DFT results

## trigonal Ga3Pd2 (space group P-3m1, #164), same cell size and shape as Pd2Al3
MACE-MPA-0 (machine-learned potential) results
lowest optical phonon frequency at Γ (imaginary shown as negative): 89.01 cm-1